Computed values

Within MACE-MPA-0 (machine-learned potential), Ca3Ga2O6 in I4/mmm, No. 139 is found to have a lowest q = 0 optical phonon frequency ν_opt (minus sign if imaginary) of 70.25 cm^-1.

Within PET-MAD-S 1.6 (machine-learned potential), AuCuAl2O4 in P-6m2, No. 187 is found to have a lowest q = 0 optical phonon frequency ν_opt (minus sign if imaginary) of 77.53 cm^-1, a mean κ_lat (T = 300 K) of 33.98 W/(m K), a κ_lat ⊥ c at room temperature of 39.57 W/(m K), a κL along the c axis at room temperature of 22.79 W/(m K) and a Tr(κL)/3 at room temperature with zero isotopic mass variance of 34.23 W/(m K).

Within HSE06 hybrid DFT, RbLiSnCl6 in P312, No. 149 ((0001) in-plane biaxial strain of -1.6%) is found to have a lowest q = 0 optical phonon frequency ν_opt (minus sign if imaginary) of 47.82 cm^-1.

CsIrSe2 in R-3m, No. 166 was studied in SevenNet-l3i5 (machine-learned potential), where its lowest q = 0 optical phonon frequency ν_opt (minus sign if imaginary) equals 49.67 cm^-1.

Nb3TiC2Ge2 in P3m1, No. 156 was studied in DFT (PBEsol), where its lowest q = 0 optical phonon frequency ν_opt (minus sign if imaginary) equals 99.03 cm^-1, its phonon-limited basal-plane resistivity at room temperature equals 22.02 μΩ-cm, its c-axis electron-phonon resistivity at room temperature equals 48.77 μΩ-cm, its electron-phonon coupling constant λ equals 0.770 and its mean free path of electrons at room temperature equals 5.260 nm.

Within PBE0-1/3, BaB2ZrS3O3 in P1, No. 1 is found to have a lowest q = 0 optical phonon frequency ν_opt (minus sign if imaginary) of 79.42 cm^-1.

Within DFT (PBEsol), Zr3V2NbN6 in P3m1, No. 156 is found to have a lowest q = 0 optical phonon frequency ν_opt (minus sign if imaginary) of 99.37 cm^-1.

Within DFT (PBEsol), CaYTeSe in R3m, No. 160 is found to have a lowest q = 0 optical phonon frequency ν_opt (minus sign if imaginary) of 123.6 cm^-1, a phonon-limited basal-plane resistivity at room temperature of 30.79 μΩ-cm, a c-axis electron-phonon resistivity at room temperature of 47.99 μΩ-cm, an electron-phonon coupling constant λ of 0.384 and a mean free path of electrons at room temperature of 6.036 nm.